We ran WC on a rock-salt calcium telluride(001) slab (Fm-3m) (9.4 Å thick) (remark: doubtful: it includes the strain energy of another functional's geometry) and found that its surface energy σ is 0.39 J/m².
When a Cd3Zn3TeS2Se3(10-10) slab (P31m) (12.6 Å thick) is calculated with Stillinger-Weber (force field), the surface energy σ is 0.86 J/m².
When a HfVO4(010) slab (Cmmm) (10.0 Å thick) is calculated with PBE (remark: doubtful), the surface energy σ is 0.62 J/m².
When the (010) surface of Bi3SbSe2Te4 (Cm) (4.3 Å film) is calculated with PBEsol, the surface energy σ is 0.29 J/m².
When a CdBeSeTe(11-20) slab (P3m1) (12.5 Å thick) is calculated with r2SCAN+rVV10, the surface energy σ is 0.40 J/m².
When a (11-20) slab of LaYO3 (lanthanum yttrium oxide) (P3m1) (7.6 Å thick) is calculated with PBE (remark: doubtful: it includes the strain energy of another functional's geometry), the surface energy σ is 1.01 J/m².
When an ordered Hf0.5Zr0.5O2(110) slab (I41/a) (7.1 Å thick) is calculated with PBE (remark: doubtful: it includes the strain energy of another functional's geometry), the surface energy σ is 0.93 J/m².
We ran PET-OMat-S+D3(BJ) (machine-learned potential) on a delafossite copper indium oxide(10-10) slab (R-3m) (3.8 Å thick) and found that its surface energy σ is 1.41 J/m².
When a SnGeSSe(11-20) slab (R3m) (6.0 Å thick) is calculated with PBEsol, the surface energy σ is 0.42 J/m².
When a LaAgO2(11-20) slab (R-3m) (5.8 Å thick) is calculated with PBE+D3 (remark: doubtful: it includes the strain energy of another functional's geometry), the surface energy σ is 0.94 J/m².
We ran PBE on an orthorhombic palladium monosilicide(100) slab (5.6 Å thick) and found that its surface energy σ is 1.45 J/m².
When an ordered Hf0.5Ti0.5Si2(110) slab (F222) (4.2 Å thick) is calculated with PBE (remark: doubtful: it includes the strain energy of another functional's geometry), the surface energy σ is 1.90 J/m².
When a half-Heusler HfNiSi(110) slab (4.0 Å thick) is calculated with PBE (remark: doubtful: it includes the strain energy of another functional's geometry), the surface energy σ is 2.19 J/m².
When a TaNbO5(010) slab (Cm) (9.6 Å thick) is calculated with PBE, the surface energy σ is 0.71 J/m².
When a (110) slab of sphalerite (zinc sulphide) (9.5 Å thick) is calculated with PBE+D3(BJ) (remark: doubtful: it includes the strain energy of another functional's geometry), the surface energy σ is 0.80 J/m².
When a rock-salt barium selenide(001) slab (Fm-3m) (16.4 Å thick) is calculated with PBEsol, the surface energy σ is 0.33 J/m².
We ran PBEsol on the (0001) surface of Li3Al2 (R-3m) (14.0 Å film) and found that its surface energy σ is 2.01 J/m².
When a Cd2ZnSSe2(100) slab (I-4m2) (10.5 Å thick) is calculated with PBE, the surface energy σ is 0.31 J/m².
We ran PBEsol on a TiTaSi4(110) slab (F222) (8.3 Å thick) and found that its surface energy σ is 2.71 J/m².
When a WC-type molybdenum phosphide(11-20) slab (6.4 Å thick) is calculated with RPBE (remark: doubtful: it includes the strain energy of another functional's geometry), the surface energy σ is 2.15 J/m².
Experiment gives TiO2 (rutile, P42/mnm) a mean surface energy of 2.2 J/m² (surface enthalpy). When the (001) surface of TiO2-II (Pbcn) (9.8 Å film) is calculated with PBEsol, the surface energy σ is 1.17 J/m².
When the (11-20) surface of MgHg2STe2 (P3m1) (4.5 Å film) is calculated with PBEsol, the surface energy σ is 0.18 J/m².
Experiment gives Sn (I41/amd) a mean surface energy of 0.68 J/m² (at the melting point). When the (110) surface of β-Sn (I41/amd) (16.5 Å film) is calculated with PBEsol, the surface energy σ is 0.67 J/m².
When a cesium hexaiodostannate double perovskite(111) slab (13.9 Å thick) is calculated with LDA (remark: doubtful: it includes the strain energy of another functional's geometry), the surface energy σ is 0.09 J/m².